According to r2SCAN+rVV10, Cd4BeSe5 [I-4] has a density of 5.53 g/cm³, an E_hull (compound itself excluded from the hull) of 15 meV atom⁻¹ and a cohesive energy E_c of 3.02 eV atom⁻¹.
According to r²SCAN, Sc2O2S [P-3m1] has a density of 3.79 g/cm³, an E_hull (compound itself excluded from the hull) of 7 meV atom⁻¹ and a cohesive energy E_c of 6.66 eV atom⁻¹.
According to r2SCAN+rVV10, Mg2ZnTe3 [Cc] has a density of 4.35 g/cm³, an E_hull (compound itself excluded from the hull) of 14 meV atom⁻¹ and a cohesive energy E_c of 2.97 eV atom⁻¹.
At the r²SCAN level, V4Ru5Zn [P4/mmm] shows a density of 9.61 g/cm³, an E_hull (compound itself excluded from the hull) of 19 meV atom⁻¹, a cohesive energy E_c of 5.51 eV atom⁻¹ and a Fermi-level density of states of 0.73 per eV per atom.
At the r²SCAN level, LiMn2Al8 [P21/c] shows a density of 3.20 g/cm³, an E_hull (compound itself excluded from the hull) of 152 meV atom⁻¹, a cohesive energy E_c of 3.39 eV atom⁻¹ and a Fermi-level density of states of 0.37 per eV per atom.
According to r2SCAN+U, CuSnF6 [P-1] has a density of 4.68 g/cm³ and an E_hull (compound itself excluded from the hull) of -50 meV atom⁻¹.
At the r2SCAN+rVV10 level, InSb-IV [Cmcm] shows a density of 7.03 g/cm³, an E_hull (compound itself excluded from the hull) of 136 meV atom⁻¹, a cohesive energy E_c of 2.79 eV atom⁻¹ and a Fermi-level density of states of 0.32 per eV per atom. Experimentally, InSb (F-43m) has a density of 5.77 g/cm³ (300 K). Experimentally, InSb (zincblende, F-43m) has a cohesive energy of 2.8 eV per atom.
According to r2SCAN+U, Cd2Mn3O8 [C2/m] has a density of 5.86 g/cm³ and an E_hull (compound itself excluded from the hull) of -42 meV atom⁻¹.
According to r²SCAN, Mg2Ni3P [R-3m] has a density of 5.63 g/cm³, an E_hull (compound itself excluded from the hull) of -42 meV atom⁻¹, a cohesive energy E_c of 3.94 eV atom⁻¹ and a Fermi-level density of states of 0.52 per eV per atom.
At the r2SCAN+rVV10 level, Nb3B3C [Cmcm] shows a density of 7.34 g/cm³, an E_hull (compound itself excluded from the hull) of 3 meV atom⁻¹, a cohesive energy E_c of 7.48 eV atom⁻¹ and a Fermi-level density of states of 0.22 per eV per atom.
According to r²SCAN, ReNi2 [Immm] has a density of 14.30 g/cm³, an E_hull (compound itself excluded from the hull) of 61 meV atom⁻¹, a cohesive energy E_c of 5.54 eV atom⁻¹ and a Fermi-level density of states of 0.41 per eV per atom.
At the r2SCAN+rVV10 level, Hg2TeS [P3m1] shows a density of 7.74 g/cm³, an E_hull (compound itself excluded from the hull) of 70 meV atom⁻¹, a cohesive energy E_c of 1.90 eV atom⁻¹ and a Fermi-level density of states of 0.05 per eV per atom.
According to r²SCAN, smithsonite (ZnCO3) [R-3c] has a density of 4.46 g/cm³, an E_hull (compound itself excluded from the hull) of -100 meV atom⁻¹ and a cohesive energy E_c of 5.10 eV atom⁻¹. Measurements on it find a density of 4.35 g/cm³ (smithsonite, mean specific gravity of gem material).
According to r2SCAN+U, BaY2NiO5 [Immm] has a density of 6.11 g/cm³ and an E_hull (compound itself excluded from the hull) of 9 meV atom⁻¹.
According to r²SCAN, Nb2NiAs [P21/m] has a density of 8.63 g/cm³, an E_hull (compound itself excluded from the hull) of 3 meV atom⁻¹, a cohesive energy E_c of 5.62 eV atom⁻¹ and a Fermi-level density of states of 0.58 per eV per atom.
According to r²SCAN, Ca2FeAlPO3 [P4/nmm] has a density of 3.93 g/cm³, an E_hull (compound itself excluded from the hull) of -17 meV atom⁻¹, a cohesive energy E_c of 5.56 eV atom⁻¹ and a Fermi-level density of states of 0.01 per eV per atom.
At the r2SCAN+U level, orthorhombic YVO3 shows a density of 5.53 g/cm³.
At the r²SCAN level, CsIn3O5 [Pnma] shows a density of 6.56 g/cm³, an E_hull (compound itself excluded from the hull) of -23 meV atom⁻¹ and a cohesive energy E_c of 4.25 eV atom⁻¹.
According to r²SCAN, ScAlSi [P-62m] has a density of 3.25 g/cm³, an E_hull (compound itself excluded from the hull) of 54 meV atom⁻¹, a cohesive energy E_c of 4.66 eV atom⁻¹ and a Fermi-level density of states of 0.38 per eV per atom.
According to r²SCAN, Sc2NiSi [P21/m] has a density of 4.20 g/cm³, an E_hull (compound itself excluded from the hull) of 33 meV atom⁻¹, a cohesive energy E_c of 5.04 eV atom⁻¹ and a Fermi-level density of states of 0.19 per eV per atom.
According to r²SCAN, ZrMo2B2 [P4/mbm] has a density of 8.15 g/cm³, an E_hull (compound itself excluded from the hull) of 202 meV atom⁻¹, a cohesive energy E_c of 6.30 eV atom⁻¹ and a Fermi-level density of states of 0.30 per eV per atom.
According to r²SCAN, HfMn6GaSn5 [P-6m2] has a density of 8.32 g/cm³, an E_hull (compound itself excluded from the hull) of 24 meV atom⁻¹, a cohesive energy E_c of 3.57 eV atom⁻¹ and a Fermi-level density of states of 0.59 per eV per atom.
According to r²SCAN, Y4NiGa3 [Pmm2] has a density of 5.63 g/cm³, an E_hull (compound itself excluded from the hull) of 47 meV atom⁻¹, a cohesive energy E_c of 4.33 eV atom⁻¹ and a Fermi-level density of states of 0.68 per eV per atom.
At the HSE06 level, Th3OsTe2 [Pnma] shows a density of 10.31 g/cm³ and an E_hull (compound itself excluded from the hull) of 36 meV atom⁻¹.
According to r²SCAN, Zr3NbC4 [R-3m] has a density of 6.85 g/cm³, an E_hull (compound itself excluded from the hull) of 7 meV atom⁻¹, a cohesive energy E_c of 7.67 eV atom⁻¹ and a Fermi-level density of states of 0.25 per eV per atom.
At the r²SCAN level, Zr3GeC [Cmcm] shows a density of 6.79 g/cm³, an E_hull (compound itself excluded from the hull) of 0 meV atom⁻¹, a cohesive energy E_c of 6.62 eV atom⁻¹ and a Fermi-level density of states of 0.49 per eV per atom.
According to r²SCAN, Sc2PtGe [Amm2] has a density of 7.85 g/cm³, an E_hull (compound itself excluded from the hull) of 16 meV atom⁻¹, a cohesive energy E_c of 5.53 eV atom⁻¹ and a Fermi-level density of states of 0.39 per eV per atom.
According to r²SCAN, Cu3Ga3SiSe8 [P-4] has a density of 5.23 g/cm³, an E_hull (compound itself excluded from the hull) of 6 meV atom⁻¹ and a cohesive energy E_c of 3.57 eV atom⁻¹.
According to r2SCAN+rVV10, orthorhombic PdS2 has a density of 4.95 g/cm³, an E_hull (compound itself excluded from the hull) of -31 meV atom⁻¹ and a cohesive energy E_c of 3.86 eV atom⁻¹. Measurements on it find a density of 4.75 g/cm³.
At the r²SCAN level, PtGaO4 [I41md] shows a density of 8.71 g/cm³, an E_hull (compound itself excluded from the hull) of 34 meV atom⁻¹, a cohesive energy E_c of 4.43 eV atom⁻¹ and a Fermi-level density of states of 0.14 per eV per atom.
According to r2SCAN+U, BaCoTeO6 [P312] has a density of 5.38 g/cm³ and an E_hull (compound itself excluded from the hull) of 3 meV atom⁻¹.
At the r2SCAN+rVV10 level, Ba8Bi4O3 [I4/mmm] shows a density of 6.27 g/cm³, an E_hull (compound itself excluded from the hull) of 96 meV atom⁻¹, a cohesive energy E_c of 4.22 eV atom⁻¹ and a Fermi-level density of states of 0.67 per eV per atom.